DFT results

Calculations on tetragonal CrFeZn2 (space group P4/mmm) with PET-OMat-S (machine-learned potential) (remark: not the ground state) yield a wavenumber of the lowest-lying optical phonon at the Brillouin zone centre (negative if imaginary) of 164.0 cm⁻¹.

With PBE+D3(BJ), we obtain for orthorhombic AlB3N4 (space group Imm2) (4.5 GPa) a wavenumber of the lowest-lying optical phonon at the Brillouin zone centre (negative if imaginary) of -219.9 cm⁻¹.

Calculations on WTiO4 (space group Cmmm) with GGA-PBEsol yield a wavenumber of the lowest-lying optical phonon at the Brillouin zone centre (negative if imaginary) of 139.1 cm⁻¹.

Calculations on rhombohedral LiSbS3 (space group R3c) with PET-OMAD-S (machine-learned potential) yield a wavenumber of the lowest-lying optical phonon at the Brillouin zone centre (negative if imaginary) of 97.28 cm⁻¹.

With SevenNet-l3i5 (machine-learned potential), we obtain for tetragonal MnFePt6 (space group P4/mmm) a wavenumber of the lowest-lying optical phonon at the Brillouin zone centre (negative if imaginary) of 39.39 cm⁻¹.

Calculations on Cs2NaInF6 (space group Fm-3m) with GGA-PBE yield a wavenumber of the lowest-lying optical phonon at the Brillouin zone centre (negative if imaginary) of 67.94 cm⁻¹.

With PET-OMat-S (machine-learned potential), we obtain for Sn3C2Ge (space group P63mc) a wavenumber of the lowest-lying optical phonon at the Brillouin zone centre (negative if imaginary) of 31.91 cm⁻¹.

Calculations on rhombohedral KScO2 (space group R-3m) (+3% uniaxial strain parallel to [1-100]) with PET-MAD-S 1.6 (machine-learned potential) yield a wavenumber of the lowest-lying optical phonon at the Brillouin zone centre (negative if imaginary) of 117.2 cm⁻¹.

With GGA-PBEsol, we obtain for tetragonal GeSi5N8 (space group I-4) a wavenumber of the lowest-lying optical phonon at the Brillouin zone centre (negative if imaginary) of 219.2 cm⁻¹, a mean high-frequency relative permittivity of 4.887, a mean long-wavelength refractive index of 2.211 and a ne − no of 0.000.

With PET-OMAD-S (machine-learned potential), we obtain for orthorhombic VTa3Si4 (space group Pmm2) a wavenumber of the lowest-lying optical phonon at the Brillouin zone centre (negative if imaginary) of 66.77 cm⁻¹.

Calculations on monoclinic CoPtGeSi (space group P2_1) with PET-OMat-S (machine-learned potential) yield a wavenumber of the lowest-lying optical phonon at the Brillouin zone centre (negative if imaginary) of 79.55 cm⁻¹.

With PET-OMat-S (machine-learned potential), we obtain for SnGeSi4 (space group Imm2) (-0.75% biaxial strain in the (001) plane) a wavenumber of the lowest-lying optical phonon at the Brillouin zone centre (negative if imaginary) of 76.31 cm⁻¹.

Calculations on rutile SnO2 (space group P4_2/mnm) (-2% uniaxial strain parallel to [001]) with SevenNet-l3i5+D3(BJ) (machine-learned potential) yield a wavenumber of the lowest-lying optical phonon at the Brillouin zone centre (negative if imaginary) of 94.77 cm⁻¹.

Calculations on tetragonal Sc2InN3 (space group I4/mmm) (-2.25% uniaxial strain parallel to [001]) with GGA-PBE yield a wavenumber of the lowest-lying optical phonon at the Brillouin zone centre (negative if imaginary) of 129.2 cm⁻¹.

With GGA-PBE, we obtain for trigonal Al2AsP (space group P3m1) (under biaxial strain of +1.5% in the (10-10) plane) a wavenumber of the lowest-lying optical phonon at the Brillouin zone centre (negative if imaginary) of 90.20 cm⁻¹ and a mean high-frequency relative permittivity of 8.903.

With GGA-PBEsol, we obtain for cubic LaSnAlTiO6 (space group F-43m) a wavenumber of the lowest-lying optical phonon at the Brillouin zone centre (negative if imaginary) of -147.6 cm⁻¹.

With SevenNet-0+D3(BJ) (machine-learned potential), we obtain for tetragonal BaCaTi2O6 (space group P4mm) a wavenumber of the lowest-lying optical phonon at the Brillouin zone centre (negative if imaginary) of -86.78 cm⁻¹.

Calculations on rhombohedral KLiNb2O6 (space group R3) with MACE-MPA-0 (machine-learned potential) yield a wavenumber of the lowest-lying optical phonon at the Brillouin zone centre (negative if imaginary) of 131.7 cm⁻¹.

Calculations on rhombohedral LiAgCl2 (space group R-3m) with PET-MAD-S 1.6 (machine-learned potential) yield a wavenumber of the lowest-lying optical phonon at the Brillouin zone centre (negative if imaginary) of 83.90 cm⁻¹.

With SevenNet-l3i5 (machine-learned potential), we obtain for tetragonal GeZrO4 (space group P4/mmm) a wavenumber of the lowest-lying optical phonon at the Brillouin zone centre (negative if imaginary) of -325.6 cm⁻¹.

With PET-OMat-S (machine-learned potential), we obtain for rhombohedral CSi3 (space group R3m) a wavenumber of the lowest-lying optical phonon at the Brillouin zone centre (negative if imaginary) of 153.5 cm⁻¹.

Calculations on rhombohedral LaGaO3 (space group R-3c) (+2.4% biaxial strain in the (0001) plane, other dimensions held) with PET-OMAD-S+D3(BJ) (machine-learned potential) yield a wavenumber of the lowest-lying optical phonon at the Brillouin zone centre (negative if imaginary) of 43.21 cm⁻¹.

Calculations on cubic CsSnF3 (space group Pm-3m) with GGA-PBE yield a wavenumber of the lowest-lying optical phonon at the Brillouin zone centre (negative if imaginary) of -184.9 cm⁻¹.

With GGA-PBE, we obtain for hexagonal Hf2S (space group P6_3/mmc) (4 GPa) a wavenumber of the lowest-lying optical phonon at the Brillouin zone centre (negative if imaginary) of 77.62 cm⁻¹.

With optB86b-vdW, we obtain for rhombohedral GeSi3 (space group R3m) a wavenumber of the lowest-lying optical phonon at the Brillouin zone centre (negative if imaginary) of 91.99 cm⁻¹.

Calculations on CdSc2O4 (space group Fd-3m) with MACE-MPA-0 (machine-learned potential) yield a wavenumber of the lowest-lying optical phonon at the Brillouin zone centre (negative if imaginary) of 113.7 cm⁻¹.

With GFN1-xTB (tight binding), we obtain for monoclinic Ge3Si (space group C2/m) a wavenumber of the lowest-lying optical phonon at the Brillouin zone centre (negative if imaginary) of 69.95 cm⁻¹.

With r²SCAN, we obtain for 2H-SiC (under biaxial strain of -0.75% in the (0001) plane) a wavenumber of the lowest-lying optical phonon at the Brillouin zone centre (negative if imaginary) of 271.3 cm⁻¹.

With PET-MAD-S 1.6 (machine-learned potential), we obtain for monoclinic TaZr3Si2Ge2 (space group Pm) a wavenumber of the lowest-lying optical phonon at the Brillouin zone centre (negative if imaginary) of 98.09 cm⁻¹.

With PET-OMAD-S (machine-learned potential), we obtain for orthorhombic Pt2TaSi (space group Pmc2_1) a wavenumber of the lowest-lying optical phonon at the Brillouin zone centre (negative if imaginary) of 71.86 cm⁻¹.

Calculations on monoclinic Ga3PAs2 (space group Cm) (-1% uniaxial strain parallel to [010]) with GFN1-xTB (tight binding) yield a wavenumber of the lowest-lying optical phonon at the Brillouin zone centre (negative if imaginary) of 54.17 cm⁻¹.

With PET-MAD-S 1.6 (machine-learned potential), we obtain for trigonal CSi7 (space group P3m1) a wavenumber of the lowest-lying optical phonon at the Brillouin zone centre (negative if imaginary) of 98.95 cm⁻¹.